Q: What does r²SCAN give for an O atom (bonded to 3 In and 1 Ga; 2.45 Å from the defect) at interstitial H (charge -1; as a hydroxyl; nearest metals Zn at 2.4 Å, In at 2.5 Å, Zn at 2.5 Å, Zn at 2.9 Å and Ga at 3.1 Å) in low-density a-InGaZnO4 (ρ = 4.75 g/cm³) (remark: such values missed their lab check; a learned potential made the glass; metals trap two of the electrons, and in HSE06 such forms are almost never as stable as charge +1)?
A: The quadrupole coupling C_Q of ¹⁷O is 2.10 MHz and the field-gradient asymmetry η is 0.45.